Calculations on C2/m NbTe2(20-1) on R-3m Bi2Te3(0001) with r²SCAN+rVV10 yield a shortest interatomic distance across the interface of 3.61 Å and a dipole potential step across the interface of 0.194 eV.
Calculations on P-3m1 Ni2In3(10-10) on F-43m TiCoSb(110) with r²SCAN+rVV10 yield a shortest interatomic distance across the interface of 2.37 Å and a dipole potential step across the interface of 0.213 eV.
With r²SCAN+rVV10, we obtain for an orthorhombic SrSn(010)/monoclinic SrGeO3(100) junction, lattice match 3 a shortest interatomic distance across the interface of 2.38 Å and a dipole potential step across the interface of 0.0941 eV.
Calculations on a hexagonal Mo2GaC(0001)/cubic HfO2(111) junction with r²SCAN+rVV10 yield a shortest interatomic distance across the interface of 2.15 Å and a dipole potential step across the interface of 0.0866 eV.